First-principles data

Within HSE06-D3(BJ)//r2SCAN+rVV10, the reaction Sn* + 4 F* + 2 Ga(NMe2)3(g) → Sn vacancy + SnF2(NMe2)2(g) + 2 GaF(NMe2)2(g) at a top Sn atom (originally bonded to 5 O and 1 F) on fluorinated (110) face of rutile-phase SnO2 carrying 9.3 fluorine atoms per square nanometer (surface area of 1.29 nm² per cell) (remark: r2SCAN+rVV10 missed its lab check on which materials etch; sensitive to the slab's thickness) is found to have an energy of the overall reaction per atom removed of 5.04 eV.
The etch reaction LaCl3(s) + 3 iPrOH(g) → La(OiPr)3(g) + 3 HCl(g) of bulk solid phase of LaCl3 (P63/m) was studied in RPBE//r2SCAN+rVV10 (remark: only r2SCAN+rVV10 has a lab check's verdict), where its energy of the overall reaction per atom removed equals 3.31 eV.
Within rev-vdW-DF2//r2SCAN+rVV10, the reaction Hf* + 4 F* + CO(g) → Hf vacancy + HfF4(CO)(g) at a top Hf atom (originally bonded to 6 F; already out on the surface, 6.3 Å from its lattice site) on fluorinated monoclinic HfO2(-111), with 18.3 F per nm² (in a rebuilt form of the surface, 1.31 nm² cell) (remark: not checked against measurements; the surface has many rebuilt forms, and lower ones may exist; the surface is metastable, as it has a lower form) is found to have an energy of the overall reaction per atom removed of 1.73 eV.
The etch reaction CdF2(s) + H2(g) → CdHF(g) + HF(g) of bulk solid phase of CdF2 (Fm-3m) was studied in ωB97M-V//r2SCAN+rVV10 (remark: only r2SCAN+rVV10 has a lab check's verdict), where its energy of the overall reaction per atom removed equals 3.10 eV.